Simulation summary

When Pt incorporated on the Ni sublattice (Pt_Ni) in Ir4NiCuGa2 (space group P4/mmm) (site fraction 1/4) is calculated with GGA-PBEsol, the mean density of states in a window of roughly ±0.4 eV centred on EF is 0.860 states/eV per atom, the spin polarisation near the Fermi level is -5.93 %, the total magnetic moment per cell is 4.311 μB and the largest local magnetic moment (spin contribution) is 0.716 μB.

When a (100)-oriented surface of Ba2Ca2SbBiS (space group I4mm) (5.2 Å slab) is calculated with rev-vdW-DF2, the E_vac − E_CBM is 2.21 eV.

When Bi2Sb3GaTe9 (space group Cm) is calculated with N12, the calculated energy gap is 0.00 eV.

We ran optB88-vdW on Ba5As2 (space group C2/c) (remark: doubtful: it includes the strain energy of another functional's geometry) and found that its E_form is -0.79 eV per atom.

When Cl incorporated on the Se sublattice (Cl_Se) in BeZnSe2 (space group P-4m2) (site fraction 1/16) is calculated with PET-OMat-S (machine-learned potential), the ΔE_sub is 0.69 eV.

When the (110) surface of Au4Ag (space group C2/m) (6.9 Å film) is calculated with rMS-RPBEl, the calculated energy gap is 0.00 eV.

When the (101) surface of NbW3Mo2 (space group P4/mmm) (12.0 Å film) is calculated with r²SCAN, the mean distance to the closest neighbouring atom is 2.668 angstrom, the geometric slab thickness excluding atomic radii is 10.70 angstrom and the minimum nearest-neighbour distance is 2.579 angstrom.

We ran r²SCAN on F incorporated on the N sublattice (F_N) in chalcopyrite-type CuPN2 (site fraction 1/16) and found that its unit-cell parameter c is 7.819 angstrom, its avg. dopant–NN distance (2 neighbors) is 1.917 angstrom and its change in average atomic volume is 3.064 %.

We ran HISS+SOC on a slab cut parallel to the (010) plane of CsRbTlBi (thickness ≈ 9 Å, indices referred to the ordered cell, Na substituted for the outermost Rb) (remark: doubtful: the gap is so narrow that the bands may be crossed or inverted) and found that its calculated energy gap is 0.09 eV.

When a neutral Zn vacancy (V_Zn) in ZnSi3O7 (space group Cc) (simulation box of 44 atoms) is calculated with HSE (remark: doubtful: the moment doesn't fit the electron count, so bands are partly filled on this k-mesh), the calculated largest spacing between adjacent energy levels near the Fermi level is 3.684 eV, the calculated ε(lowest unoccupied) − ε(highest occupied) is 0.000 eV, the total magnetic moment per cell is 0.989 μB and the largest local magnetic moment (spin contribution) is 0.715 μB.

We ran r²SCAN on a (001)-oriented surface of RhAu8 (space group I4/mmm) (4.1 Å slab) (remark: doubtful) and found that its mean density of states in a window of roughly ±0.2 eV centred on EF is 0.628 states/eV per atom.

We ran optB86b-vdW on a (100)-oriented surface of Mg2B (space group C2/m) (10.8 Å slab) (remark: doubtful: it includes the strain energy of another functional's geometry) and found that its E_surf is 1.21 J m⁻².

We ran HSE on a (110)-oriented surface of Zr2NbRh (space group P4/mmm) (7.0 Å slab) (remark: doubtful: it includes the strain energy of another functional's geometry) and found that its E_surf is 2.07 J m⁻².

When a (100)-oriented surface of GaAl2N3 (space group I-4m2) (7.8 Å slab) is calculated with r²SCAN, the E_surf is 2.36 J m⁻².

We ran GGA-PBEsol on In incorporated on the Sn sublattice (In_Sn) (next to 2 Si and 2 Sn) in Sn3Ge8Si (space group Pmm2) (site fraction 1/12) and found that its mean density of states in a window of roughly ±0.4 eV centred on EF is 0.110 states/eV per atom.

We ran GGA-PBEsol on V2NiCu (space group P4/mmm) and found that its elastic stiffness constant C13 is 172.5 GPa, its elastic stiffness constant C33 is 274.1 GPa, its elastic stiffness constant C44 is 136.7 GPa, its Poisson's ratio (Voigt–Reuss–Hill average) is 0.341, its vL (polycrystal) is 6.194 km s⁻¹ and its polycrystalline shear wave velocity is 3.045 km s⁻¹.

When a (001)-oriented surface of Sc3BiTe2 (space group Immm) (18.6 Å slab) is calculated with HSE12s, the vacuum work function is 3.10 eV.

We ran r²SCAN on Ir2ZnGa (space group P4/mmm) and found that its cell length a is 3.009 angstrom, its unit-cell parameter c is 6.022 angstrom, its mass density is 15.83 g/cm3, its mean distance to the closest neighbouring atom is 2.599 angstrom and its minimum nearest-neighbour distance is 2.592 angstrom.

We ran HSE12s on a (010)-oriented surface of BaLaCuS3 (space group P2_1/m) (8.1 Å slab) and found that its calculated minimum direct band gap is 2.583 eV.

We ran r2SCAN+D3(BJ)-ATM on Mg incorporated on the P sublattice (Mg_P) in a sheet of AgP2VS6 (site fraction 1/4) (remark: not the ground state) and found that its ΔE_sub is 0.65 eV.

When a (010)-oriented surface of CaAg2ZnF8 (space group C2/m) (10.3 Å slab) is calculated with r2SCAN+D3(BJ), the E_surf is 0.47 J m⁻².

When a (110)-oriented surface of TiRhCoZn (space group F-43m) (4.2 Å slab) is calculated with r2SCAN+rVV10, the mean density of states in a window of roughly ±0.2 eV centred on EF is 0.664 states/eV per atom.

We ran r²SCAN on TiV3ZnAlC2 (space group Cm) and found that its mean density of states in a window of roughly ±0.4 eV centred on EF is 0.508 states/eV per atom and its mixing enthalpy with respect to P-6m2 V4ZnAlC2 and P-6m2 Ti4ZnAlC2 is -4.347 meV/atom.

We ran EV93 on VNbO4 (space group P-6m2) and found that its mean density of states in a window of roughly ±0.4 eV centred on EF is 0.502 states/eV per atom, its spin polarisation near the Fermi level is -10.61 % and its largest local magnetic moment (spin contribution) is 0.860 μB.

When a neutral Ga vacancy (V_Ga) (site 1 of 2) in In4Ga3AlP8 (space group Cm) (simulation box of 32 atoms) is calculated with r²SCAN, the total magnetic moment per cell is 1.05 μB and the largest local magnetic moment (spin contribution) is 0.429 μB.

We ran optPBE-vdW on Pd4Pt4Sn (space group I4/mmm) and found that its mean atomic volume is 16.2 Å3/atom.

We ran DFT-LDA on K2NaSbO4 (space group I-4) and found that its calculated minimum direct band gap is 2.677 eV.

When a (11-20)-oriented surface of Ga3BN3P (space group P3m1) (7.9 Å slab) is calculated with GGA-PBEsol, the ionization energy is 5.15 eV.

We ran rVV10 on MgNiSi (space group Pnma) and found that its mean density of states in a window of roughly ±0.4 eV centred on EF is 0.369 states/eV per atom.

When a neutral Rb vacancy in RbNaMg2P2 (space group P4mm) (24-atom cell) is calculated with r²SCAN, the total magnetic moment per cell is 0.998 μB and the largest local magnetic moment (spin contribution) is 0.120 μB.

We ran GGA-PBEsol on Cd incorporated on the Ti sublattice (Cd_Ti) in geikielite (magnesium titanate) (space group R-3) (12.5% Cd substitution) and found that its calculated largest spacing between adjacent energy levels near the Fermi level is 2.881 eV and its calculated ε(lowest unoccupied) − ε(highest occupied) is 0.422 eV. Measurements on undoped MgTiO3 (R-3) find a band gap of 3.7 eV (298 K).

We ran PBEsol+D3(BJ)-ATM on a (001)-oriented surface of rock-salt neptunium antimonide (9.2 Å slab) (remark: doubtful: it includes the strain energy of another functional's geometry) and found that its E_surf is 1.32 J m⁻².